Formula & Space group & System & Method & Remark & Highest Γ-point phonon frequency [cm^-1] \\
\hline
Au$_{3}$Cu$_{5}$ & No. 65 & +1.2% biaxial strain in the (001) plane & MACE-MPA-0 (machine-learned potential) & without LO-TO splitting & 190 \\
Cs$_{2}$Li$_{2}$SSe & No. 99 & - & PET-MAD-S 1.6 (machine-learned potential) & without LO-TO splitting & 353 \\
CaZnSn & No. 186 & at 0.5 GPa & r²SCAN & without LO-TO splitting & 227 \\
rhombohedral Ba$_{2}$BiTaO$_{6}$ & - & -1% biaxial strain in the (10-10) plane & r²SCAN & without LO-TO splitting & 780 \\
calcium selenate & No. 141 & - & PET-OMAD-S (machine-learned potential) & without LO-TO splitting & 870 \\
Mg$_{2}$Hg$_{4}$Se$_{5}$S & No. 8 & +0.75% biaxial strain in the (100) plane & HSE & without LO-TO splitting & 329 \\
RbHBrI & Pm & - & r²SCAN & without LO-TO splitting & 1636 \\
SnSi3 & Cm & - & r²SCAN & without LO-TO splitting & 489 \\